Within r²SCAN, Pb2PdUS5 (Cmc21) is found to have a magnetic moment per atom of 0.00 μB per atom.

Within r²SCAN, Y2Co3ZnGe4 (P-4m2) is found to have a magnetic moment per atom of 0.00 μB per atom.

Within r²SCAN, La6RhGe2S14 (P1) is found to have a magnetic moment per atom of 0.04 μB per atom.

Within r²SCAN+U, AuIn2PuO8 (C2/m) is found to have a magnetic moment per atom of 0.00 μB per atom.